DFT results

crystal, space group, theory, enthalpy of formation [eV per atom]
SnGe, "R-3m, rhombohedral", r2SCAN meta-GGA, 0.03
PbHfO3, R3c, r2SCAN+rVV10, -2.82
In2GeS, "Pna21, orthorhombic", HSE06 hybrid DFT, -0.28
K2Cd2Te3, "C2/c, monoclinic", r2SCAN+rVV10, -0.88
FeCoNiGa, F-43m, r2SCAN meta-GGA, -0.26
RbNaNb2Se4, "P-3m1, trigonal", r2SCAN+rVV10, -1.18
AgGe2Br5, "C2/m, monoclinic", r2SCAN+rVV10, -0.51
Li2MgNb4O8, "R-3m, rhombohedral", r2SCAN meta-GGA, -2.63
V5P9, "Cm, monoclinic", r2SCAN meta-GGA, -0.68
DySi3O, R-3m, r2SCAN+rVV10, -1.44
trirutile-type Al2TeO6, -, HSE06 hybrid DFT, -2.22
Cs3In13As10, "R3m, rhombohedral", r2SCAN+rVV10, -0.37
Be11CrO12, "P42/mmc, tetragonal", r2SCAN+U, -2.94
Cu3MoO6, "Ia-3, cubic", r2SCAN+U, -1.17
Sc2MoC3, "C2/m, monoclinic", r2SCAN meta-GGA, -0.49
Ca2AlGeO6, "Fm-3m, cubic", r2SCAN+rVV10, -2.74
ZrAuGa, F-43m, r2SCAN meta-GGA, -0.65
Cu4Mg2HfTiO8, "C2, monoclinic", HSE06 hybrid DFT, -2.17
AgSbTe, C2/m, r2SCAN+rVV10, -0.03
AgZnF5, C2/c, r2SCANh, -1.78
Zn4Si8O17(BO3)2, C2, r2SCAN meta-GGA, -2.64
ZnIn2SiN4, "Pc, monoclinic", r2SCAN meta-GGA, -0.50
Pd4Cu2AgH3, "I4mm, tetragonal", r2SCAN+rVV10, -0.09
Cs2PbGe, I41cd, r2SCAN+rVV10, -0.33
CuZnS2, P3m1, r2SCAN meta-GGA, -0.58
Mg3ZnS4, "P3m1, trigonal", HSE06 hybrid DFT, -1.42
MgNb2O4, "P63/mmc, hexagonal", r2SCAN meta-GGA, -2.65
Ni8AlGe3, "Pm, monoclinic", r2SCAN meta-GGA, -0.32
Fe4RuSi5, "P4/mmm, tetragonal", r2SCAN meta-GGA, -0.31
CdGeAsP, I212121, HSE06 hybrid DFT, -0.14
Ag2HgZn2, "I4mm, tetragonal", r2SCAN+rVV10, 0.02
MgGeAsP, "I212121, orthorhombic", r2SCAN meta-GGA, -0.38